Simulation summary

## clean Si$_{0.5}$Ge$_{0.5}$(100)-p(2×2) with buckled dimers, surface Si atom (bonded to 2 Si and Ge, and to Cl of the adsorbate; 0.7 Å below the adsorbate-free surface's top heavy atom) beside intact adsorbed ZrCl4, adsorbed at an areal density of 0.82/nm²
r2SCAN+rVV10 results
remark: one random arrangement of the alloy
shortest Si-Si bond distance: 2.34 Å
Si-Si bond length (max): 2.35 Å
internuclear distance of the silicon-germanium bond: 2.47 Å
length of the Si-Cl bond to the adsorbed species: 2.26 Å